[ωB97M-V//ωB97X-D3(BJ)] gas-phase dissociative electron attachment e⁻ + Te(vinyl)2 → Te(vinyl)⁻ + C2H3 (remark: not checked against measurements): thermodynamic threshold energy at 0 K = 0.68 eV
[CCSD(T)//ωB97X-D3(BJ)] gas-phase electron-impact dissociative ionization e + CClI → CI⁺ + Cl + 2e: thermodynamic threshold energy at 0 K = 11.71 eV